First-principles data

At the MACE-MPA-0+D3(BJ) (machine-learned potential) level, rhombohedral As$_2$SSe$_2$ (R-3m, no. 166) shows a G$_H$ of 16.23 GPa, a Young's modulus (Voigt–Reuss–Hill average) of 42.72 GPa, a single-crystal elastic constant C11 of 90.06 GPa, a single-crystal elastic constant C12 of 27.74 GPa, a single-crystal elastic constant C13 of 21.71 GPa and a single-crystal elastic constant C33 of 46.30 GPa.